Calculated properties

chd adsorbed on Rh(111) precovered with 2.5 Me-amd per nm², 1.57 nm² cell, Me-amd: N,N'-dimethylacetamidinate, chd: 1,3-cyclohexadiene by rev-vdW-DF2 → net charge of the adsorbed species by Bader analysis -0.28 e, adsorption-induced work function change -0.12 eV, highest harmonic wavenumber of the adsorbate 3026 cm⁻¹
HfHCp(NH)Cl adsorbed on Hf/N-terminated HfN(100) by rev-vdW-DF2 → net charge of the adsorbed species by Bader analysis -1.05 e, work function shift on adsorption at 1 adsorbate per 1.03 nm² 0.37 eV, highest harmonic wavenumber of the adsorbate 3445 cm⁻¹
CHOH on acac-precovered Ir(211) (1.6 acac/nm²), 1.82 nm² cell, acac: acetylacetonate by rev-vdW-DF2 (remark: the layer has a lower arrangement that the search missed; the search may have missed a lower arrangement of the layer) → net charge of the adsorbed species by Bader analysis -0.12 e, adsorption-induced work function change 0.01 eV, highest harmonic wavenumber of the adsorbate 3344 cm⁻¹
SiH₃SiH₂ on tetragonal MoSi₂(112), Si-terminated, precovered with (CH₃)₃CN (2.4 nm⁻²), 1.65 nm² surface supercell by rev-vdW-DF2 → net charge of the adsorbed species by Bader analysis -0.13 e, adsorption-induced work function change 0.25 eV, highest harmonic wavenumber of the adsorbate 2151 cm⁻¹
CH₃ on Al/Ni-terminated NiAl(110) with 2.4 dmap nm⁻² preadsorbed, 1.64 nm² cell, dmap: 1-dimethylamino-2-propoxide by rev-vdW-DF2 (remark: the layer rearranges into a lower form than its reference) → net charge of the adsorbed species by Bader analysis -0.62 e, adsorption-induced work function change -0.04 eV, highest harmonic wavenumber of the adsorbate 2911 cm⁻¹
ZrCp(NMe2)3 adsorbed on Ge(100)-(2×1), with one H on each dimer atom, molecularly adsorbed at 0.78 per nm² by r2SCAN+rVV10 (remark: at best metastable, as a reacted form is lower in r2SCAN+rVV10) → net charge of the adsorbed species by Bader partitioning 0.01 e, adsorption-induced change in vacuum level, ΔE_vac -0.26 eV
CHC* on Al-terminated D0₂₃ (tI16) ZrAl₃(110) by rev-vdW-DF2 → net charge of the adsorbed species by Bader analysis -2.71 e, work function shift on adsorption at 1 adsorbate per 1.47 nm² -0.11 eV, highest harmonic wavenumber of the adsorbate 2959 cm⁻¹
Ti(OiPr)4 adsorbed on fluorinated bixbyite Y2O3(111), with 3.1 bridging F per nm², molecularly adsorbed at 0.52 per nm² by r2SCAN+rVV10 → net charge of the adsorbed species by Bader partitioning -0.18 e, adsorption-induced change in vacuum level, ΔE_vac -0.54 eV
O₃ adsorbed on the (0001) surface of Ru precovered with 1.9 chd per nm², 1.59 nm² cell, chd: 1,3-cyclohexadiene by rev-vdW-DF2 (remark: includes a transfer of charge that depends on the cell, and is probably overstated; an adsorbed state may be short-lived; only a state on top of the layer, and a chemisorbed one may have been missed; it may split as it lands) → net charge of the adsorbed species by Bader analysis -0.65 e, adsorption-induced work function change 0.80 eV, highest harmonic wavenumber of the adsorbate 991 cm⁻¹
GaMe3 adsorbed on GaN(10-10), with one OH on each top Ga and one H on each top N, molecularly adsorbed at 1.01 per nm² by r2SCAN+rVV10 → net charge of the adsorbed species by Bader partitioning -0.05 e, adsorption-induced change in vacuum level, ΔE_vac 0.48 eV
Si-terminated NiSi₂(111) with 13.0 Si per nm² preadsorbed plus adsorbed atomic Cl, 1.15 nm² surface supercell by rev-vdW-DF2 → net charge of the adsorbed species by Bader analysis -0.74 e, adsorption-induced work function change 0.17 eV, highest harmonic wavenumber of the adsorbate 319 cm⁻¹
SiHCl₃ adsorbate on the NiSi(111) slab with mixed Ni–Si termination and a pre-existing adlayer of 1.7 CH₂CHCH₂ units per nm², 1.16 nm² surface supercell by rev-vdW-DF2 → net charge of the adsorbed species by Bader analysis -0.04 e, adsorption-induced work function change -0.25 eV, highest harmonic wavenumber of the adsorbate 2230 cm⁻¹